formula  system  theory  remark  binding energy (positive if bound) relative to interstitial F 7.2 Å into the bixbyite In2O3 (Fermi level at the VBM of bixbyite In2O3) [eV]
O vacancy–F complex near the amorphous Al₂O₃/bixbyite In₂O₃(001) interface  at a depth of 0.0 Å from interface 1 in bixbyite In₂O₃  hybrid DFT (HSE06)  one site in one model; not checked against measurements  4.32